Task: estimate the HSE06 result for ZnGaNO (Pmc2₁, no. 26).
Answer: formation energy -1.04 eV atom⁻¹

Q: What does r2SCAN give for Ag₂HgSnS₃Te (Cm, no. 8)?
A: The formation energy is -0.28 eV atom⁻¹.

Task: estimate the PBEsol result for CdWSe₄ (Pnc2, no. 30).
Answer: formation energy -0.17 eV atom⁻¹

Task: estimate the r2SCAN result for Pd4CuSn (C2/m).
Answer: formation energy -0.34 eV atom⁻¹

Task: estimate the HSE06 result for ordered In₀.₈₇₅Ga₀.₁₂₅S (Pm, no. 6) (remark: doubtful: it includes the strain energy of another functional's geometry).
Answer: formation energy -0.61 eV atom⁻¹

Task: estimate the BEEF-vdW result for BaCaCoN₂ (C2/m, no. 12) (remark: doubtful: it includes the strain energy of another functional's geometry).
Answer: formation energy -0.51 eV atom⁻¹

Task: estimate the LDA result for TiV₂SnO (Cmcm, no. 63) (remark: doubtful: it includes the strain energy of another functional's geometry).
Answer: formation energy -1.08 eV atom⁻¹

Task: estimate the r2SCAN result for Ba2ZnSi2O7 (C2/c).
Answer: formation energy -3.00 eV atom⁻¹